| Compound | Theory | Relaxation volume V_rel of the solute atom [Å³] | Jump-rate prefactor [THz] | Impurity diffusion activation energy [eV] | log base 10 of the solute diffusivity in square centimeters per second |
|---|---|---|---|---|---|
| Tl in Ag at 110 °C | LDA | 7.00 | 1.51 | 1.74 | -24.99 |